[transition-state theory on optB88-vdW//r²SCAN+rVV10] dried a-SiO2 with strained, exposed Si sites and 1.4 free OH/nm², reaction HfCl4 → HfCl3* + Cl* at a full inhibitor layer of butanethiol (bound by BuSH → C4H9S* + H*; 0.7 per nm²), 1.45 nm² periodic slab, gas held at 10 Pa (remark: not checked against measurements; from a constrained structure, not a true saddle; one patch of a glass that a learned potential made; the slab has a lower form; with estimated vibrations): log10 of the forward rate constant from the adsorbed state (s⁻¹) at 250 °C = 11.3
[r²SCAN with a full core hole] amorphous form of Ga2O3, mean spectrum of 8 random O atoms, no defects, quench #4, broadening = 1 eV, energy calibrated to expt. ZnO peak (remark: not checked against measurements; a learned potential made the glass): σ_peak (O K-edge absorption, 1st of 2 peaks) = 1.27 Mb, cross section at the 2nd of 2 maxima in the O K-edge NEXAFS = 0.77 Mb